Simulation summary

Task: estimate the PET-MAD-S 1.6 (machine-learned potential) result for Hg3CdSTe3 (space group Pmm2) (remark: without LO-TO splitting).
Answer: ω_max(Γ) 228 1/cm